Q: What does GGA-PBE give for fcc gold?
A: The density of states within about 0.4 eV of the Fermi level is 0.298 states/eV per atom, the shear modulus (Hill average) is 13.17 GPa, the Young's modulus (Hill average) is 38.18 GPa, the elastic constant C11 is 130.4 GPa, the elastic constant C12 is 124.0 GPa and the elastic constant C44 is 30.16 GPa.
Experimentally, Au (Fm-3m) has a shear modulus of 27 GPa (polycrystal, pure, annealed), a Young's modulus of 79 GPa (annealed), a C11 of 186 GPa (fcc, single crystal, 298 K), a C12 of 163.1 GPa (fcc, 298 K) and a C44 of 42 GPa (fcc, 298 K).

Q: What does GGA-PBE give for a substitutional vanadium dopant in niobium (space group Im-3m) (1 in 32) (remark: doubtful)?
A: The density of states within about 0.4 eV of the Fermi level is 1.403 states/eV per atom.

Task: estimate the GGA-PBEsol result for substitutional B on the C site in TiNbCN (space group P3m1) (11.1% B).
Answer: density of states within about 0.4 eV of the Fermi level 0.669 states/eV per atom

Q: What does optB88-vdW give for CdMg4SeTe4 (space group R-3m)?
A: The density of states within about 0.4 eV of the Fermi level is 0.176 states/eV per atom.

Q: What does GGA-PBE give for Mn3NiTe4 (manganese nickel telluride) (space group P2/m)?
A: The density of states within about 0.4 eV of the Fermi level is 0.688 states/eV per atom, the spin polarisation near the Fermi level is -6.28 % and the largest spin moment on one atom is 3.809 μB.

Task: estimate the revTPSS result for O substituting for N in Na2NBr (space group P-6m2) (1 in 8).
Answer: density of states within about 0.4 eV of the Fermi level 0.313 states/eV per atom

Task: estimate the r2SCAN meta-GGA result for N substituting for Ga (next to 2 Ge) in Ga13Ge2 (space group R-3m) (1 in 26).
Answer: density of states within about 0.4 eV of the Fermi level 0.336 states/eV per atom

Task: estimate the GGA-PBE result for substitutional Fe on the W site in WPtS3Te (space group P3m1) (1 in 4).
Answer: density of states within about 0.4 eV of the Fermi level 0.650 states/eV per atom, net spin moment of the cell 0.000 μB and largest spin moment on one atom 0.000 μB

Task: estimate the r2SCAN meta-GGA result for substitutional Ga on the Sn site in CNTSe (space group I-4) (1 in 4).
Answer: density of states within about 0.4 eV of the Fermi level 0.641 states/eV per atom

Q: What does GFN1-xTB (tight binding) give for the neutral Si vacancy in SnGe6Si (space group P3m1) (32-atom cell)?
A: The density of states within about 0.4 eV of the Fermi level is 0.314 states/eV per atom.

Q: What does revPBE give for substitutional O on the N site (site 2 of 3) in Ti4NbN5 (titanium niobium nitride) (space group R-3m) (20% O)?
A: The density of states within about 0.4 eV of the Fermi level is 0.483 states/eV per atom.

Task: estimate the GGA-PBE result for TaNb7N8 (tantalum niobium nitride) (space group Pmm2).
Answer: density of states within about 0.4 eV of the Fermi level 0.201 states/eV per atom

Q: What does r2SCAN meta-GGA give for Sn4S5Te2Se (space group Cm)?
A: The density of states within about 0.4 eV of the Fermi level is 0.110 states/eV per atom.

Q: What does GGA-PBEsol give for Ta3WMo2 intermetallic (space group Amm2)?
A: The density of states within about 0.4 eV of the Fermi level is 0.677 states/eV per atom and the energy of mixing from W2Mo and Ta2Mo in the Fmmm structure is -35.44 meV/atom.

Task: estimate the LAK result for substitutional Sb on the Sn site (5-fold site) in LaCu2Sn2 intermetallic (space group P4/nmm) (25% Sb).
Answer: density of states within about 0.4 eV of the Fermi level 0.274 states/eV per atom

Task: estimate the r2SCAN meta-GGA result for a neutral Se-on-Ni antisite in LiAlNi4Se8 (space group I-4m2) (28-atom cell).
Answer: density of states within about 0.4 eV of the Fermi level 0.631 states/eV per atom

Q: What does GGA-PBEsol give for substitutional Cl on the C site in Ti4CN3 (space group R-3m) (1 in 4)?
A: The density of states within about 0.4 eV of the Fermi level is 0.366 states/eV per atom.

Q: What does r2SCAN meta-GGA give for TaVNbWO8 (space group Imm2)?
A: The density of states within about 0.4 eV of the Fermi level is 0.312 states/eV per atom.

Task: estimate the GGA-PBE result for a neutral Mn vacancy in MnFe2Ge (space group R-3m) (32-atom cell).
Answer: density of states within about 0.4 eV of the Fermi level 0.847 states/eV per atom, spin polarisation near the Fermi level 11.48 %, net spin moment of the cell 2.989 μB and largest spin moment on one atom 2.522 μB

Q: What does LAK give for C54 titanium disilicide?
A: The density of states within about 0.4 eV of the Fermi level is 0.322 states/eV per atom.

Q: What does GGA-PBE give for substitutional Al on the Ge site in Pt2GeSi (space group Pmn21) (1 in 8)?
A: The density of states within about 0.4 eV of the Fermi level is 0.250 states/eV per atom.

Q: What does GGA-PBE give for S substituting for N (next to 3 Ru and 3 Ti) in RuZrTiN3 (space group P3m1) (16.7% S)?
A: The density of states within about 0.4 eV of the Fermi level is 0.350 states/eV per atom.

Task: estimate the GGA-PBE result for sulfur (space group P4/mmm).
Answer: density of states within about 0.4 eV of the Fermi level 0.498 states/eV per atom

Task: estimate the GGA-PBEsol result for Li7Sn2 intermetallic (space group Cmmm).
Answer: density of states within about 0.4 eV of the Fermi level 0.164 states/eV per atom

Task: estimate the r2SCAN+rVV10 result for the neutral Mg vacancy in MgAg2Cd intermetallic (space group Fm-3m) (32-atom cell).
Answer: density of states within about 0.4 eV of the Fermi level 0.277 states/eV per atom

Q: What does GGA-PBE give for Al3Ag intermetallic (space group Pm-3m) (remark: doubtful)?
A: The density of states within about 0.4 eV of the Fermi level is 0.397 states/eV per atom.

Q: What does GGA-PBEsol give for a neutral Sn self-interstitial in SnSi3 (tin silicide) (space group R-3m) (32-atom cell)?
A: The density of states within about 0.4 eV of the Fermi level is 0.171 states/eV per atom.

Task: estimate the GGA-PBEsol result for the neutral Ag vacancy in Ag3Cd intermetallic (space group P63/mmc) (24-atom cell) (remark: doubtful).
Answer: density of states within about 0.4 eV of the Fermi level 0.321 states/eV per atom

Q: What does vdW-DF2 give for substitutional O on the N site (site 2 of 5) in Zr8C3N5 (space group Cm) (20% O)?
A: The density of states within about 0.4 eV of the Fermi level is 0.280 states/eV per atom.

Task: estimate the GGA-PBE result for RuRh intermetallic (space group C2/m).
Answer: density of states within about 0.4 eV of the Fermi level 1.185 states/eV per atom and energy of mixing from Ru and Rh in the P63/mmc structure 8.950 meV/atom

Task: estimate the MS2 result for substitutional Zn on the Cu site in TiPtCuAl3 intermetallic (space group Amm2) (25% Zn).
Answer: density of states within about 0.4 eV of the Fermi level 0.462 states/eV per atom

Task: estimate the GGA-PBE result for substitutional Sc on the Zr site in Zr2V3Fe intermetallic (space group R-3m) (25% Sc).
Answer: density of states within about 0.4 eV of the Fermi level 1.068 states/eV per atom